DFT results

wurtzite MgTe (space group P6$_{3}$mc) | RPBE | theoretical band gap: 2.4 eV; vs expt.: band gap = 3.49 eV (β, wurtzite, direct)
Mg2TiSn3O10 (space group Cm) | MACE-MPA-0 (machine-learned potential) | volume: 13 Å³/atom